Calculated properties

YMg4Au (P-62m) by r²SCAN -> reflectance at a wavelength of 450 nm 62 %, reflectance at a wavelength of 550 nm 64 %, reflectance at a wavelength of 633 nm 65 %, reflectance at a wavelength of 650 nm 64 %
Zr$_{3}$NiRh$_{2}$Al$_{3}$ (#189) by r²SCAN -> reflectance at a wavelength of 450 nm 55 %, reflectance at a wavelength of 550 nm 61 %, reflectance at a wavelength of 633 nm 56 %, reflectance at a wavelength of 650 nm 56 %
LaCuAl$_{2}$Si (#107) by r²SCAN -> reflectance at a wavelength of 450 nm 56 %, reflectance at a wavelength of 550 nm 54 %, reflectance at a wavelength of 633 nm 52 %, reflectance at a wavelength of 650 nm 54 %
Ti$_{2}$IrPt (#65) by r²SCAN -> reflectance at a wavelength of 450 nm 54 %, reflectance at a wavelength of 550 nm 54 %, reflectance at a wavelength of 633 nm 55 %, reflectance at a wavelength of 650 nm 55 %
TmPdSn (P-62m) by r²SCAN -> reflectance at a wavelength of 450 nm 42 %, reflectance at a wavelength of 550 nm 47 %, reflectance at a wavelength of 633 nm 58 %, reflectance at a wavelength of 650 nm 60 %
Zr$_{2}$Ni$_{7}$ (#12) by r²SCAN -> reflectance at a wavelength of 450 nm 55 %, reflectance at a wavelength of 550 nm 58 %, reflectance at a wavelength of 633 nm 63 %, reflectance at a wavelength of 650 nm 63 %
Sc$_{2}$MgCrC (#123) by r²SCAN -> reflectance at a wavelength of 450 nm 48 %, reflectance at a wavelength of 550 nm 49 %, reflectance at a wavelength of 633 nm 48 %, reflectance at a wavelength of 650 nm 48 %
Li$_{4}$Sm$_{3}$Ge$_{4}$ (#71) by r²SCAN -> reflectance at a wavelength of 450 nm 44 %, reflectance at a wavelength of 550 nm 44 %, reflectance at a wavelength of 633 nm 47 %, reflectance at a wavelength of 650 nm 46 %
Y$_{5}$AsSe$_{4}$ (#71) by r²SCAN -> reflectance at a wavelength of 450 nm 12 %, reflectance at a wavelength of 550 nm 16 %, reflectance at a wavelength of 633 nm 60 %, reflectance at a wavelength of 650 nm 66 %
Mg$_{8}$PtZn$_{2}$ (#12) by r²SCAN -> reflectance at a wavelength of 450 nm 78 %, reflectance at a wavelength of 550 nm 78 %, reflectance at a wavelength of 633 nm 79 %, reflectance at a wavelength of 650 nm 79 %
Ca2MgPt4Ge3 (P-4m2) by r²SCAN -> reflectance at a wavelength of 450 nm 41 %, reflectance at a wavelength of 550 nm 55 %, reflectance at a wavelength of 633 nm 62 %, reflectance at a wavelength of 650 nm 62 %
Mo$_{3}$Al$_{8}$ (#12) by r²SCAN -> reflectance at a wavelength of 450 nm 52 %, reflectance at a wavelength of 550 nm 50 %, reflectance at a wavelength of 633 nm 49 %, reflectance at a wavelength of 650 nm 49 %
Ag5SnSe6 (C2/m) by r²SCAN -> reflectance at a wavelength of 450 nm 24 %, reflectance at a wavelength of 550 nm 26 %, reflectance at a wavelength of 633 nm 41 %, reflectance at a wavelength of 650 nm 45 %
Pd$_{15}$CuBi$_{4}$ (#123) by r²SCAN -> reflectance at a wavelength of 450 nm 64 %, reflectance at a wavelength of 550 nm 66 %, reflectance at a wavelength of 633 nm 66 %, reflectance at a wavelength of 650 nm 66 %
Co2SmB2 (No. 139) by r²SCAN -> reflectance at a wavelength of 450 nm 41 %, reflectance at a wavelength of 550 nm 49 %, reflectance at a wavelength of 633 nm 52 %, reflectance at a wavelength of 650 nm 53 %
Ca$_{2}$Ni$_{6}$SiB (#166) by r²SCAN -> reflectance at a wavelength of 450 nm 50 %, reflectance at a wavelength of 550 nm 57 %, reflectance at a wavelength of 633 nm 59 %, reflectance at a wavelength of 650 nm 59 %
BaNiP (Cmce) by r²SCAN -> reflectance at a wavelength of 450 nm 35 %, reflectance at a wavelength of 550 nm 40 %, reflectance at a wavelength of 633 nm 47 %, reflectance at a wavelength of 650 nm 47 %
CuZnGa$_{3}$ (#2) by r²SCAN -> reflectance at a wavelength of 450 nm 55 %, reflectance at a wavelength of 550 nm 48 %, reflectance at a wavelength of 633 nm 42 %, reflectance at a wavelength of 650 nm 42 %
Ca$_{2}$Pd$_{3}$AuSn$_{4}$ (#115) by r²SCAN -> reflectance at a wavelength of 450 nm 42 %, reflectance at a wavelength of 550 nm 62 %, reflectance at a wavelength of 633 nm 70 %, reflectance at a wavelength of 650 nm 71 %
ScMgGa (P63/mmc) by r²SCAN -> reflectance at a wavelength of 450 nm 40 %, reflectance at a wavelength of 550 nm 46 %, reflectance at a wavelength of 633 nm 54 %, reflectance at a wavelength of 650 nm 55 %
SrCa2Pd6Pt3 (R-3m) by r²SCAN -> reflectance at a wavelength of 450 nm 54 %, reflectance at a wavelength of 550 nm 60 %, reflectance at a wavelength of 633 nm 62 %, reflectance at a wavelength of 650 nm 62 %
Pd$_{7}$As$_{2}$Se$_{2}$ (#12) by r²SCAN -> reflectance at a wavelength of 450 nm 47 %, reflectance at a wavelength of 550 nm 50 %, reflectance at a wavelength of 633 nm 56 %, reflectance at a wavelength of 650 nm 57 %
Sr$_{3}$CuFe$_{2}$O$_{9}$ (#164) by r2SCAN+U -> reflectance at a wavelength of 450 nm 23 %, reflectance at a wavelength of 550 nm 19 %, reflectance at a wavelength of 633 nm 23 %, reflectance at a wavelength of 650 nm 24 %
BaMg$_{2}$Ir (#63) by r²SCAN -> reflectance at a wavelength of 450 nm 51 %, reflectance at a wavelength of 550 nm 50 %, reflectance at a wavelength of 633 nm 55 %, reflectance at a wavelength of 650 nm 55 %
Ca$_{2}$Ir (#12) by r²SCAN -> reflectance at a wavelength of 450 nm 43 %, reflectance at a wavelength of 550 nm 42 %, reflectance at a wavelength of 633 nm 46 %, reflectance at a wavelength of 650 nm 46 %
Ba$_{2}$CaAg$_{3}$Sn$_{4}$ (#115) by r²SCAN -> reflectance at a wavelength of 450 nm 47 %, reflectance at a wavelength of 550 nm 45 %, reflectance at a wavelength of 633 nm 50 %, reflectance at a wavelength of 650 nm 51 %
Ti$_{2}$IrPtCu$_{2}$In$_{2}$ (#115) by r²SCAN -> reflectance at a wavelength of 450 nm 42 %, reflectance at a wavelength of 550 nm 49 %, reflectance at a wavelength of 633 nm 55 %, reflectance at a wavelength of 650 nm 56 %
TaNb$_{2}$W$_{5}$ (#139) by r²SCAN -> reflectance at a wavelength of 450 nm 52 %, reflectance at a wavelength of 550 nm 52 %, reflectance at a wavelength of 633 nm 59 %, reflectance at a wavelength of 650 nm 61 %
Mg2HfTi (R3m) by r²SCAN -> reflectance at a wavelength of 450 nm 66 %, reflectance at a wavelength of 550 nm 75 %, reflectance at a wavelength of 633 nm 70 %, reflectance at a wavelength of 650 nm 70 %
LaGeSi (#71) by r²SCAN -> reflectance at a wavelength of 450 nm 52 %, reflectance at a wavelength of 550 nm 50 %, reflectance at a wavelength of 633 nm 55 %, reflectance at a wavelength of 650 nm 56 %
YZr$_{5}$N$_{4}$ (#12) by r²SCAN -> reflectance at a wavelength of 450 nm 42 %, reflectance at a wavelength of 550 nm 51 %, reflectance at a wavelength of 633 nm 53 %, reflectance at a wavelength of 650 nm 53 %
Sr4Ca3Sn3N2 (Cmmm) by r²SCAN -> reflectance at a wavelength of 450 nm 39 %, reflectance at a wavelength of 550 nm 39 %, reflectance at a wavelength of 633 nm 38 %, reflectance at a wavelength of 650 nm 37 %